Computed values

With scalar-relativistic PBE0, we obtain for a pair of neutral Pd and Os atoms in vacuum (lowest electronic state found, relative to the separated-atom limit) (remark: not checked against measurements; lacks spin-orbit coupling, which matters here) a V(r = 1.1 Å) of 150.3 eV, a V(r = 1.2 Å) of 92.28 eV, a V(r = 1.3 Å) of 56.64 eV, a V(r = 1.4 Å) of 34.80 eV, a V(r = 1.5 Å) of 21.05 eV and a V(r = 1.6 Å) of 12.52 eV. With scalar-relativistic PBE0, we obtain for a pair of neutral Pd and Cs atoms in vacuum (lowest electronic state found, relative to the separated-atom limit) (remark: not checked against measurements) a V(r = 0.35 Å) of 9253.3 eV, a V(r = 0.4 Å) of 6428.0 eV, a V(r = 0.45 Å) of 4654.2 eV, a V(r = 0.5 Å) of 3449.2 eV, a V(r = 0.6 Å) of 1949.3 eV and a V(r = 0.7 Å) of 1132.2 eV. With scalar-relativistic r2SCAN, we obtain for a pair of neutral B and Na atoms in vacuum (lowest electronic state found, relative to the separated-atom limit) (remark: not checked against measurements) a V(r = 1.2 Å) of 8.537 eV, a V(r = 1.3 Å) of 6.151 eV, a V(r = 1.4 Å) of 4.332 eV, a V(r = 1.5 Å) of 2.923 eV, a V(r = 1.6 Å) of 1.838 eV and a V(r = 1.8 Å) of 0.424 eV. With scalar-relativistic Hartree-Fock, we obtain for an isolated pair of neutral Ni and Cu atoms (lowest electronic state found, relative to the separate atoms) (remark: not checked against measurements) a V(r = 2 Å) of 1.356 eV. With scalar-relativistic Hartree-Fock, we obtain for a pair of neutral Xe and Lu atoms in vacuum (lowest electronic state found, relative to the separated-atom limit) (remark: not checked against measurements) a V(r = 0.9 Å) of 472.1 eV, a V(r = 1 Å) of 309.4 eV, a V(r = 1.1 Å) of 208.8 eV, a V(r = 1.2 Å) of 143.0 eV, a V(r = 1.3 Å) of 99.93 eV and a V(r = 1.4 Å) of 71.04 eV. With scalar-relativistic MP2, we obtain for a pair of neutral As and Ir atoms in vacuum (lowest electronic state found, relative to the separated-atom limit) (remark: not checked against measurements; lacks spin-orbit coupling, which matters here) a V(r = 1.6 Å) of 5.349 eV, a V(r = 1.8 Å) of -2.381 eV and a V(r = 2 Å) of -4.786 eV. With scalar-relativistic PBE0, we obtain for a pair of neutral Zr and Nb atoms in vacuum (lowest electronic state found, relative to the separated-atom limit) (remark: not checked against measurements) a V(r = 0.7 Å) of 803.9 eV, a V(r = 0.8 Å) of 497.3 eV, a V(r = 0.9 Å) of 307.2 eV, a V(r = 1 Å) of 189.8 eV, a V(r = 1.1 Å) of 116.7 eV and a V(r = 1.2 Å) of 71.43 eV. With scalar-relativistic Hartree-Fock, we obtain for a pair of neutral V and Mn atoms in vacuum (lowest electronic state found, relative to the separated-atom limit) (remark: not checked against measurements) a V(r = 0.5 Å) of 1055.6 eV, a V(r = 0.6 Å) of 534.7 eV, a V(r = 0.7 Å) of 282.6 eV, a V(r = 0.8 Å) of 158.7 eV, a V(r = 0.9 Å) of 94.41 eV and a V(r = 1 Å) of 58.61 eV. With scalar-relativistic MP2, we obtain for a pair of neutral Cu and Y atoms in vacuum (lowest electronic state found, relative to the separated-atom limit) (remark: not checked against measurements; less sure, as one determinant describes the pair poorly) a V(r = 1.5 Å) of 10.67 eV and a V(r = 1.6 Å) of 6.451 eV. Calculations on a pair of neutral Al and Zn atoms in vacuum (lowest electronic state found, relative to the separated-atom limit) with scalar-relativistic PBE0 (remark: not checked against measurements) yield a V(r = 0.2 Å) of 7446.3 eV, a V(r = 0.25 Å) of 4713.7 eV, a V(r = 0.3 Å) of 3080.1 eV, a V(r = 0.35 Å) of 2087.8 eV, a V(r = 0.4 Å) of 1455.8 eV and a V(r = 0.45 Å) of 1043.2 eV. Calculations on a pair of neutral Ta and Bi atoms in vacuum (lowest electronic state found, relative to the separated-atom limit) with scalar-relativistic r2SCAN (remark: not checked against measurements) yield a V(r = 1 Å) of 353.0 eV and a V(r = 1.1 Å) of 228.3 eV. Calculations on a pair of neutral Y and Au atoms in vacuum (lowest electronic state found, relative to the separated-atom limit) with scalar-relativistic Hartree-Fock (remark: not checked against measurements) yield a V(r = 0.35 Å) of 10420.7 eV, a V(r = 0.4 Å) of 7180.6 eV, a V(r = 0.45 Å) of 5035.4 eV, a V(r = 0.5 Å) of 3572.1 eV, a V(r = 0.6 Å) of 1932.0 eV and a V(r = 0.7 Å) of 1126.9 eV.